Calculated properties

P at the Σ3 (111)[1-10] symmetric tilt grain boundary (coherent twin) in fcc Cu, substituting for Cu, 3.01 solute atoms per nm² by r²SCAN (remark: the solute's site lies off the boundary plane) -> nearest-neighbor P-Cu distance (shortest) 2.51 Å, q_Bader(P solute) -0.57 e, grain boundary expansion relative to the clean boundary, measured along the boundary normal 0.04 Å